Q: What does PET-OMat-S (machine-learned potential) give for Al1 As1 B1 N1 (space group R3m, rhombohedral) (remark: without LO-TO splitting)?
A: The highest Γ-point phonon frequency is 833 cm^-1.